Computed values

Q: What does r2SCAN+rVV10 give for one S atom interacting with a free-standing 1H-WSe2 monolayer containing one V_Se on its top face (where it settles when brought in from above)?
A: The calculated HOMO–LUMO gap at the Γ point in a periodic sheet of 80 atoms is 1.67 eV.

Task: estimate the HSE06-D3(BJ)//r2SCAN+rVV10 result for the etch step (*O)3SiF + HF(g) + H2O(g) → (*O)2SiF2 + *OH + H2O(g) (HF breaking the Si-O back bond, with H2O as the proton's relay; biaxially strained by +2%) on α-cristobalite SiO2(101) slab terminated by 4.9 single Si–OH groups per nm² of surface (1.70 nm² slab model) (remark: not checked against measurements; a better way to the gas may need less).
Answer: desorption energy of the gas-phase product 0.57 eV

Q: What does r2SCAN+rVV10//rev-vdW-DF2 give for the reaction WOF4* → WF4* + O* on Si-terminated tetragonal WSi2(112) precovered with 3.2 N(CH3)2 per nm² (1.24 nm² cell) (remark: the same calculation in rev-vdW-DF2 missed its lab check on clean surfaces' barriers; the barrier may be too high, as the path starts above the reactants' lowest state; the surface itself rearranges; a lower path, on which other bonds change too, may exist; any barrier to entering the layer is left out; only an estimate, as no saddle converged; further bonds break past the saddle)?
A: The apparent activation barrier, referenced to the gas-phase reactant is -0.16 eV.

Q: What does PBEsol ΔSCF on r2SCAN+rVV10 geometries give for a Ti atom (in Br3Ti; bonded to 3 Br, and to 3 Ni and Si of the surface) of reacted TiBr4 (split into Br3Ti (on Ni and Si) and Br (on Si)) on pristine NiSi(010) in the Pnma setting with b as the smallest lattice parameter (adsorbed at an areal density of 0.89/nm²) (remark: not checked against measurements; the thin slab distorts; the surface is metastable, as it has a lower form; other products may be lower; less sure for a transition metal in a compound)?
A: The E_B(Ti 2p3/2) + Φ(adsorbate-free surface) − E_B(Ti 2p3/2 of Ti bonded to 4 Br in gas-phase TiBr4) is -4.27 eV.

Task: estimate the r²SCAN result for an O atom (bonded to 4 Zn; 3.08 Å from the defect) at an O vacancy (charge 0; the missing O was bonded to 1 Ga and 3 Zn; nearest metals Zn at 1.5 Å, Zn at 1.6 Å, Zn at 1.6 Å, Ga at 2.6 Å and Zn at 3.2 Å) in amorphous gallium zinc oxide with an atomic Ga:Zn ratio of 1:5 (remark: such values missed their lab check; a learned potential made the glass).
Answer: electric quadrupole coupling constant C_Q of the O-17 nucleus -1.85 MHz and quadrupolar asymmetry parameter η_Q 0.76

Q: What does r²SCAN give for Ti at the coincidence interface of Ir(111) with N-terminated TiN(111) (one solute atom per 1.02 nm², matched at 16:13 surface cells, rotated by 13.9°, TiN strained by 0.8% and 0.8%) (remark: this method missed its lab check; an idealized interface, with no sites tried inside the TiN)?
A: The Rice-Wang change in work of separation per solute atom, solute on the TiN fracture surface (negative if embrittling) is 0.65 eV and the shift in the work of separation per unit interface area due to segregation, for cleavage leaving the solute on TiN is 0.10 J/m2.

Task: estimate the r²SCAN result for a Zn atom (bonded to 4 O; to 5 O without the defect; 2.80 Å from the defect) at an O vacancy (charge +2; the missing O was bonded to 2 In and 1 Zn; nearest metals In at 1.7 Å, In at 2.4 Å, Zn at 2.8 Å, Ga at 3.1 Å and Zn at 3.5 Å) in amorphous In-Ga-Zn oxide (In:Ga:Zn = 2:1:2) (remark: not checked against measurements; a learned potential made the glass; without the cell's charged background, about 0.2 eV higher per unit of positive charge; with the core hole its sign may differ).
Answer: initial-state Zn 1s core-level binding energy shift relative to the Zn average in the defect-free film -0.10 eV and Zn 1s binding energy shift in the initial-state approximation, relative to the same atom without the defect 0.51 eV

Task: estimate the r²SCAN result for an O atom (neighbours Zn at 1.84 Å (which has 3 O), Zn at 1.98 Å (4 O), Zn at 2.00 Å (4 O), Zn at 2.02 Å (4 O); 3.3 Å from the defect) at an O vacancy (charge +2; the missing O was bonded to 4 Zn; nearest metals Zn at 2.4 Å, Zn at 2.5 Å, Zn at 2.7 Å, Zn at 2.8 Å and Zn at 3.2 Å) in amorphous Ga-Zn oxide (Ga:Zn = 1:2) (remark: such values missed their lab check; a learned potential made the glass).
Answer: electric quadrupole coupling constant C_Q of the O-17 nucleus 1.44 MHz and quadrupolar asymmetry parameter η_Q 0.36

Q: What does r2SCAN ΔSCF on r2SCAN+rVV10 geometries give for a Ru atom (bonded to 4 O) of intact adsorbed RuO4 on adsorbate-free Pt(111) (adsorbed at an areal density of 0.94/nm²) (remark: not checked against measurements; less sure for a transition metal in a compound)?
A: The E_B(Ru 3d5/2) + Φ(adsorbate-free surface) − E_B(Ru 3d5/2 of Ru bonded to 4 O in gas-phase RuO4) is -7.04 eV, the ruthenium 3d5/2 chemical shift (initial-state part, relative to ruthenium bonded to 4 O in RuO4 vapour, after adding the work function of the surface without adsorbates) is -2.55 eV and the final-state (FS) term of the Ru 3d5/2 CLS (ref. Ru bound to 4 O in RuO4 gas, adsorbate-free surface WF added) is -4.49 eV.

Task: estimate the r2SCAN+rVV10//rev-vdW-DF2 result for the reaction CH3C(CH2)NCCHN* → CH3C(CH)NCCHN* + H* on Co/Si-terminated CoSi2(110) (remark: the same calculation in rev-vdW-DF2 missed its lab check).
Answer: forward activation barrier from the adsorbed reactant 0.33 eV

Q: What does r2SCAN molecular dynamics give for a recoiling O atom in HfO2 (monoclinic baddeleyite structure, axes a < b < c, β = 99°, bonded to 4 Hf, 192-atom cell at 0 K, kicked along [-0.2 -0.29 -1], 33° from pointing at a bonded neighbour, on a line that passes 0.9 Å from the O atom 2.5 Å ahead, one trajectory after a recoil of 42.8 eV)?
A: The ΔE_pot at 313.28 fs (relative to the pristine crystal) is 20.25 eV, the ΔE_pot at 469.72 fs (relative to the pristine crystal) is 14.81 eV and the ΔE_pot at 702.22 fs (relative to the pristine crystal) is 11.15 eV.

Q: What does optB88-vdW//rev-vdW-DF2 give for the elementary step SiH3CH3* → CH3* + SiH3* on the Si-terminated C54-TiSi2(111) slab bearing 1.7 C6H6 species per nm² (lateral cell area: 1.82 nm²) (remark: the same calculation in rev-vdW-DF2 missed its lab check on clean surfaces' barriers; it binds differently on the clean surface; the clean surface's cell may differ in width)?
A: The E_TS(covered) − E_TS(clean), both relative to the gas phase is -0.09 eV.

Q: What does HSE06-D3(BJ)//r2SCAN+rVV10 give for the reaction Sn* + 4 F* + 3 HCOOH(g) → Sn vacancy + SnF(HCOO)3(g) + 3 HF(g) at a top Sn atom (originally bonded to 6 F) on SnF4(001) surface (A = 1.65 nm² per surface cell) (remark: r2SCAN+rVV10 missed its lab check on which materials etch)?
A: The overall reaction energy per atom removed is 3.62 eV.

Task: estimate the HSE result for a carbon-on-silicon antisite next to vanadium on the silicon site in 4H-SiC (4H polytype, charge 0, spin 1/2, on the quasi-cubic site of Si and the quasi-cubic site of Si, about C1 symmetry, nucleus: Si with 4 C at 1.87 to 1.89 Å, 3.14 Å from the atom with the most spin) (remark: the isotropic part lacks core polarization).
Answer: isotropic hyperfine interaction with the ²⁹Si nucleus -29.2 MHz and anisotropic ²⁹Si hyperfine constant b (A∥ = a + 2b) -2.19 MHz

Q: What does HSE give for Pt_Zn in MgZnO2 [Pmc2_1, No. 26] (alloy with an ordered atomic arrangement)?
A: The emission FWHM at 300 K for hole capture in charge state 0 is 0.73 eV.

Q: What does HSE06 on r2SCAN geometries give for an O atom (bonded to 2 In and 2 Zn; 3.13 Å from the defect) at interstitial H (charge -1; as H on metal; nearest metals Zn at 1.7 Å, In at 1.9 Å, Zn at 2.9 Å, Zn at 3.3 Å and Zn at 3.4 Å) in amorphous In-Zn oxide (In:Zn = 1:1) (remark: such values missed their lab check; a learned potential made the glass; usually not the lowest form at this charge; includes a lasting rearrangement of the glass)?
A: The electric quadrupole coupling constant C_Q of the O-17 nucleus is -2.62 MHz.

Q: What does r²SCAN give for P on Si's site next to interstitial O in β-Si3N4 [P63/m] (net spin 0 μB at charge +1 and 1 μB at charge 0, in a metastable form at charge +1) (remark: it has rearranged away from the named sites; the pair isn't bound at some charges; one vibration describes it poorly; one charge would lose its carrier to a band; such values missed their lab check)?
A: The ħΩ (charge +1, +1/0 configuration coordinate) is 75 meV, the HR factor, q = 0, starting at the q = +1 geometry is 97, the ħΩ (charge 0, +1/0 configuration coordinate) is 38 meV and the PL band width W(0 K) for electron capture by the +1 state is 0.88 eV.

Task: estimate the r2SCAN+rVV10 result for a bilayer of GaSe-type In2SSe (S-In-In-Se from the bottom) on GaSe-type In2SSe (Se-In-In-S from the bottom) in AbbA AccA stacking (atomic planes listed from the bottom, A/B/C for anions and a/b/c for cations) (remark: not checked against measurements).
Answer: ΔE relative to AbbA BaaB stacking 95.58 meV per unit cell and interlayer separation measured between the facing planes of atoms 3.782 Å

Q: What does harmonic transition-state theory on optB88-vdW//rev-vdW-DF2 give for the reaction IrO(MeCp)* → IrO* + (MeCp)* on Ir(100) (remark: the same calculation in rev-vdW-DF2 missed its lab check on barriers; an adsorbate's ring lies on the surface, and has nearly left its metal)?
A: The base-10 logarithm of the forward reaction rate constant in s⁻¹ at 200 °C is 10.3, the base-10 logarithm of the forward reaction rate constant in s⁻¹ at 300 °C is 10.8 and the base-10 logarithm of the forward reaction rate constant in s⁻¹ at 400 °C is 11.1.

Task: estimate the optB88-vdW on rev-vdW-DF2 geometries result for an ordered monolayer of the carboxylic acid C13H26O2 (R-COOH → RCOO* + H*, R = dodecyl, H* on a surface anion) on bare GaN(10-10) (remark: not checked against measurements; a small difference, which magnifies errors).
Answer: incremental reaction energy per added molecule (2.43 → 3.04 nm⁻², negative if exothermic) -5.0 eV and incremental reaction energy per added molecule (3.04 → 4.06 nm⁻², negative if exothermic) -3.5 eV

Q: What does r²SCAN give for an N vacancy with added H near the interface of SiO2 on the polar faces of GaN (3.9 Å into the GaN from interface 1, the Ga face, (0001), of GaN against SiO2) (remark: one site in one model; the passivant doesn't stay bonded at the defect; not checked against measurements)?
A: The dissociation energy for release of a free H atom, defect charge q = +2 in both initial and final states is 3.37 eV, the hydrogen binding energy referenced to the free atom (Fermi energy at the GaN valence-band maximum, positive if favourable) is 3.33 eV and the H binding energy relative to the gas-phase atom (positive when bound, E_F midway between the VBM and CBM of GaN) is 2.15 eV.

Q: What does PBEsol at r2SCAN's lattice give for the Si_Ga–H_i pair in zinc-blende GaP (q = 0, C3v)?
A: The d(Si–H) at the defect (64-atom host supercell, 1 k-point) is 1.565 Å.

Task: estimate the r2SCAN ΔSCF on r2SCAN+rVV10 geometries result for an O atom (bonded to Ru) of intact adsorbed RuO4 on pristine hexagonal La2O3(0001) (adsorbed at an areal density of 0.83/nm²) (remark: not checked against measurements; a little less sure, as it converged slowly).
Answer: ΔBE(O 1s) vs. O bonded to Ru in RuO4(g) -4.57 eV and final-state term of ΔBE(O 1s) vs. gas-phase RuO4 (reference O bonded to Ru) -3.37 eV

Q: What does r2SCAN ΔSCF on r2SCAN+rVV10 geometries give for a surface Si atom (bonded to Si and 2 Ge, and to C of the adsorbate; 0.4 Å below the adsorbate-free surface's top heavy atom) beside reacted AlMe2Cl (split into CH3AlCl (on Ge and Si) and CH3 (on Si)) on bare Si0.5Ge0.5(100) slab with surface dimers buckled in a p(2 × 2) pattern (adsorbed at an areal density of 0.82/nm²) (remark: its lab check passed, but had no case like this; one random arrangement of the alloy; other products may be lower)?
A: The Si 2p3/2 core-level binding energy (CLBE, from the surface's pre-adsorption vacuum level, aligned to one measured peak) is 104.43 eV, the Si 2p3/2 binding energy shift relative to the substrate peak is 0.22 eV, the initial-state term of ΔE_B(Si 2p3/2) relative to the substrate line is 0.01 eV and the final-state term of ΔE_B(Si 2p3/2) relative to the substrate peak is 0.21 eV.